Calculated properties

CaPdCuP2 [I-4m2] was studied in DFT-r2SCAN, where its closest P–P contact distance equals 2.22 Å, its closest Cu–P contact distance equals 2.43 Å, its closest Pd–P contact distance equals 2.43 Å and its closest Ca–P contact distance equals 3.07 Å.

Within r2SCAN+rVV10, C14H19N3O3 [P21, #4] is found to have an enthalpy of formation of -0.3 eV atom⁻¹.

La2SbTe [R-3m] was studied in r2SCAN+rVV10, where its interband part of Im ε(ω) at a photon energy of 3 eV equals 8.3 and its interband part of Im ε(ω) at a photon energy of 5 eV equals 9.2.

Within DFT-r2SCAN, Mg7Sm4Ge6 [C2/m, #12] is found to have an occupation n_5d per Sm atom of 2.3, a normalized first moment of the occupied Sm 5d projected density of states about E_F of -2.38 eV, an occupation n_4s per Ge atom of 1.5, a normalized first moment of the occupied Ge 4s projected density of states about E_F of -8.86 eV, an occupation n_4p per Ge atom of 3.8 and a normalized first moment of the occupied Ge 4p projected density of states about E_F of -2.55 eV.

Within DFT-r2SCAN, SrIr6SiAs3 [P-6m2] is found to have an occupation n_5d per Ir atom of 8.0, a normalized first moment of the occupied Ir 5d projected density of states about E_F of -3.53 eV, an occupation n_3p per Si atom of 2.8, a normalized first moment of the occupied Si 3p projected density of states about E_F of -5.96 eV, an occupation n_4s per As atom of 1.6 and a normalized first moment of the occupied As 4s projected density of states about E_F of -12.67 eV.

ordered Mg0.75Zn0.25O [Cmmm, #65] was studied in DFT-r2SCAN, where its electron effective mass along a equals 0.33 m_0, its electron effective mass m_e* along the c direction equals 0.34 m_0 and its b-axis electron effective mass equals 0.34 m_0.

Within DFT-r2SCAN, Mg5RhAu6 [Immm] is found to have a maximum ρλ over the transport axes of 17.2 ×10⁻¹⁶ Ω m².

Experiment gives In2ZnSe4 (phase not stated) a band gap of 1.82 eV (one of three discrepant reported values). Within DFT-HSE06, In2ZnSe4 [P-42m, #111] is found to have a calculated bandgap of 1.9 eV.

PtIr5W2 [Amm2, #38] was studied in DFT-r2SCAN, where its interband part of Im ε(ω) at a photon energy of 0.5 eV equals 111, its interband part of Im ε(ω) at a photon energy of 0.75 eV equals 58, its interband part of Im ε(ω) at a photon energy of 1 eV equals 37, its interband part of Im ε(ω) at a photon energy of 1.25 eV equals 34, its interband part of Im ε(ω) at a photon energy of 1.5 eV equals 29 and its interband part of Im ε(ω) at a photon energy of 2 eV equals 29.

Within DFT-r2SCAN, Zn3NaCsO4 [Cm, #8] is found to have a band gap E_g neglecting spin-orbit coupling (r2SCAN) of 2.02 eV.

Within DFT-r2SCAN, Ga3Zr3Hf2 [P63/mcm, #193] is found to have a Fermi-level density of states of 0.76 per eV per atom.

AlCrB [Cmcm, #63] was studied in DFT-r2SCAN, where its partial DOS of Cr 3d states at E_F per eV and Cr atom equals 0.73, its partial DOS of Al 3p states at E_F per eV and Al atom equals 0.038 and its partial DOS of B 2p states at E_F per eV and B atom equals 0.025.

Within DFT-r2SCAN, Mg5Nb3N8 [R-3m] is found to have a maximum ρλ over the transport axes of 32.9 ×10⁻¹⁶ Ω m².

Within r2SCAN+rVV10, RuNd6Br10 [P-1, #2] (remark: 4f levels left out) is found to have a calculated minimum direct energy gap of 0.33 eV.

In2ZnS4 [P63mc, #186] was studied in r2SCAN+rVV10, where its closest Zn–S contact distance equals 2.29 Å and its closest In–S contact distance equals 2.44 Å.

CuRuY2 [P4/mmm, #123] was studied in DFT-r2SCAN, where its spectral width of the indefinite-permittivity range equals 0.00 eV and its ⟨ε_2^inter⟩ (800–2500 nm) equals 23.

NiGd6Te2 [P-62m, #189] was studied in r2SCAN+rVV10, where its magnetization M equals 5.3 μ_B/atom.

Ir4ZrSc5 [P4/mmm, #123] was studied in DFT-r2SCAN, where its maximum ρλ over the transport axes equals 36.3 ×10⁻¹⁶ Ω m².

Within DFT-r2SCAN, PbNbP2O8 [C2/m, #12] is found to have a valence-band separation E_v1 − E_v2 within the VBM spin channel of 2.88 eV.

Within DFT-r2SCAN, GaPt2Si [P21/m, #11] is found to have an elastic stiffness constant C11 of 285 GPa, an elastic stiffness constant C12 of 170 GPa, an elastic stiffness constant C13 of 127 GPa, an elastic stiffness constant C22 of 192 GPa, an elastic stiffness constant C23 of 128 GPa and an elastic stiffness constant C33 of 243 GPa.

Within r2SCAN+rVV10 shifted to the HSE06 gap, AuRbPo [Pmma, #51] is found to have a refractive index at 589 nm for light polarized along a of 4.16, a refractive index for 589 nm light polarised parallel to the b-axis of 2.24 and a n_c(589 nm) of 4.42.

Within r2SCAN+U, Na2UNbO6 [P4mm] is found to have a size of the spin moment per uranium atom with spin-orbit interaction included of 0.83 μ_B.

Within r2SCAN+rVV10, FrH2Cl3 [C2/c, #15] is found to have a mean atoms-in-molecules (AIM) charge on Fr of 0.89 e, a mean atoms-in-molecules (AIM) charge on H of 0.41 e and a mean atoms-in-molecules (AIM) charge on Cl of -0.57 e.

C10H10Br2CdN2S2 [Fdd2, #43] was studied in r2SCAN+rVV10, where its average Bader volume per N atom equals 13.0 Å³, its average Bader volume per H atom equals 5.6 Å³, its average Bader volume per Cd atom equals 19.8 Å³, its average Bader volume per C atom equals 10.8 Å³, its average Bader volume per S atom equals 30.6 Å³ and its average Bader volume per Br atom equals 41.8 Å³.